r2SCAN gives TiSiP2O (Cc) (remark: doubtful: it includes the strain energy of another functional's geometry) a formation energy of -1.05 eV atom⁻¹. PBE predicts that AlB2-type niobium diboride (P6/mmm, no. 191) (uniaxial strain ∥ [1-100]: +1%) has an atomic volume of 9.3 Å^3/atom. rev-vdW-DF2 predicts that MgGeO2 (C2/m) (at 3 GPa) has an atomic volume of 11.7 Å^3/atom. r2SCAN predicts that cubic perovskite BiAlO<sub>3</sub> (Pm-3m, no. 221) (under 10 GPa pressure) has an a-axis lattice constant of 3.703 angstrom, a crystal density of 9.284 g/cc, a mean nearest-neighbour (NN) spacing of 2.005 angstrom, a shortest Al nearest-neighbour distance of 1.852 angstrom, a distance from aluminum to the furthest atom in its first coordination sphere of 1.852 angstrom and a relative volume variation of -4.238 %. Experiment gives BiAlO3 (perovskite, R3c) at ambient pressure a density of 8.201 g/cm³ (from unit-cell volume).